Simulation summary

| Formula | Space group | Functional | Remark | Calculated gap between filled and empty bands at the mesh's k-points, which can be wider than the band gap (0 if under 0.1 eV) [eV] |
|---|---|---|---|---|
| Co₄Ti₄Sn₇ | I4/mmm, tetragonal | PBE | - | 0.00 |
| Mn₆BiO₈ | Fm-3m, cubic | r²SCAN | - | 0.00 |
| Mn7Zn6Ge2 | Fd-3m | PBE | - | 0.00 |
| GdCo₉Ge₄ | I4/mcm, tetragonal | PBE+U | - | 0.00 |
| Rb₄NiFe₂O₆ | C2/m, monoclinic | PBE+U | - | 1.81 |
| AgFeGe₂O₆ | C222, orthorhombic | PBE+U | - | 1.71 |
| CaCuFeF₆ | P-31c, trigonal | r²SCAN | - | 0.15 |
| NiFeF₅ | C2/c, monoclinic | r²SCAN | - | 1.62 |
| Na₃Cr₂SbO₆ | C2/m, monoclinic | r²SCAN | - | 0.51 |
| Ti2Mn6B5 | R-3m | PBE | - | 0.00 |
| BaPr₂Mn₃O₉ | C2/m, monoclinic | r²SCAN | 4f levels left out | 0.00 |
| NaVGe₃O₈ | P-1, triclinic | r²SCAN | - | 1.12 |
| MgPb₃V₂O₉ | Cm, monoclinic | r²SCAN | - | 2.36 |
| K₃VB₂O₆ | Pnnm, orthorhombic | r²SCAN | - | 0.64 |
| SmFe₆Ga₆ | Immm, orthorhombic | PBE | 4f levels left out | 0.00 |
| Eu6Si5C2 | Pmmn | PBE+U | - | 0.00 |